Simulation summary

According to SCAN, Pb$_{2}$TiSnO$_{6}$ in P4mm has a CBM effective mass of 0.83 m_e.
At the DFT (PBE) level, In$_{2}$GaAl$_{3}$N$_{6}$ in Cm (-3.6% biaxial strain in (001), no Poisson relaxation) shows a CBM effective mass of 0.23 m_e.
At the AM05 level, Hf$_{3}$ZrO$_{8}$ in P$\bar{4}$m2 (+1.6% isotropic strain within the (100) plane) shows a CBM effective mass of 0.98 m_e.
At the vdW-DF-cx level, InAlO$_{3}$ in R32 (constrained to the InGaO$_{3}$ lattice) shows a CBM effective mass of 0.21 m_e.
At the GFN1-xTB (tight binding) level, SnSi$_{7}$C$_{8}$ in P3m1 (shear strain of +4.5% between the [11$\bar{2}$0] and [0001] directions) shows a CBM effective mass of 0.93 m_e.
At the PBE+D3(BJ) level, GaB$_{3}$P$_{4}$ in P$\bar{4}$3m (remark: doubtful: the gap is so narrow that the bands may be inverted) shows a CBM effective mass of 0.23 m_e.
According to DFT (PBE), AgCdVO4 in Pnma (-3.6% uniaxial strain along [001], other dimensions held) has a CBM effective mass of 0.94 m_e.
At the rev-vdW-DF2 level, half-Heusler TiNiSi shows a CBM effective mass of 0.86 m_e.
According to DFT (PBE), Pb$_{2}$SSe in R3m has a CBM effective mass of 0.50 m_e.
At the DFT (LDA) level, CsMgI3 in P63/mmc (on the lattice of CsMnI3) shows a CBM effective mass of 0.54 m_e.
At the DFT (LDA) level, WMoS$_{3}$Se in P3m1 (+2% isotropic strain within the (0001) plane) (remark: doubtful) shows a CBM effective mass of 0.41 m_e.
At the DFT (PBEsol) level, pyrite-type HAlO$_{2}$ (+2.4% axial strain in the [001] direction) shows a CBM effective mass of 0.36 m_e.
At the vdW-DF2 level, Pb$_{3}$Si$_{3}$N$_{8}$ in P$\bar{6}$ (remark: doubtful: the gap is so narrow that the bands may be inverted) shows a CBM effective mass of 0.27 m_e.
According to GLLB-SC, tetragonal PTO (+3% [001] uniaxial strain, lateral dimensions fixed) (remark: doubtful) has a CBM effective mass of 1.12 m_e.
At the DFT (PBEsol) level, Al$_{3}$AsSb$_{2}$ in P3m1 (-3% isotropic strain within the (10$\bar{1}$0) plane) (remark: doubtful: the gap is so narrow that the bands may be inverted) shows a CBM effective mass of 0.12 m_e.
At the r2SCAN+D3(BJ) level, AuBiBr$_{4}$ in Cmmm shows a CBM effective mass of 0.32 m_e.